Simulation summary

| formula | space group | method | average volume per atom [Å³/atom] |
|---|---|---|---|
| monoclinic O3SSi2 | C2, #5 | PET-OMAD-S (machine-learned potential) | 17 |